Task: estimate the PBE+U result for a neutral V_N center in hexagonal molybdenum mononitride (MoN) [P6₃/mmc] (32-site supercell).
Answer: average DOS within approximately ±0.4 eV of the Fermi level 0.408 states/eV per atom